DFT results

Crystal  Case  Theory  Remark  ⁶⁷Zn NQCC (C_Q) [MHz]
InGaZnO4 (amorphous, quench rate = 270 K/ps)  Zn atom (bonded to 4 O and 1 H; to 5 O without the defect; 1.93 Å from the defect) at an O vacancy holding one H (charge +1; as H on metal; the missing O was bonded to 2 In and 2 Zn; nearest metals Zn at 1.7 Å, Zn at 2.0 Å, In at 2.1 Å, In at 3.0 Å and In at 3.5 Å)  LAK on r²SCAN geometries  such values missed their lab check; a learned potential made the glass  25.0